Computed values

According to DFT (LDA), InGaAl2Sb4 in P-4m2 has an elastic stiffness c13 of 39.94 GPa, an elastic stiffness c33 of 81.02 GPa, an elastic stiffness c44 of 37.41 GPa, a Poisson's ratio (Hill) of 0.266, an estimated Vickers hardness (empirical correlation) of 4.499 GPa and a polycrystalline P-wave velocity of 4.280 km/s.